Simulation summary

| formula | space group | system | method | remark | total energy with respect to the P4mm configuration with 40% unlike-atom pairs [meV/atom] |
|---|---|---|---|---|---|
| YSc2In3N6 | P4mm, tetragonal | P4mm order with 0% unlike pairs | DFT-HSE06 | doubtful: it includes the strain energy of another functional's geometry | -9.388 |